Calculated properties

Formula	System	Theory	Remark	Result
an isolated pair of neutral H and Cu atoms	lowest electronic state found, relative to the separate atoms	scalar-relativistic LDA	not checked against measurements	V(r = 0.05 Å) 5742.5 eV; V(r = 0.07 Å) 3616.5 eV; V(r = 0.1 Å) 2130.2 eV; V(r = 0.125 Å) 1496.1 eV; V(r = 0.15 Å) 1101.5 eV; V(r = 0.2 Å) 644.6 eV
an isolated pair of neutral Co and Sn atoms	lowest electronic state found, relative to the separate atoms	scalar-relativistic MP2	not checked against measurements	V(r = 0.7 Å) 630.8 eV; V(r = 0.8 Å) 384.8 eV; V(r = 0.9 Å) 244.1 eV; V(r = 1 Å) 155.8 eV; V(r = 1.1 Å) 99.08 eV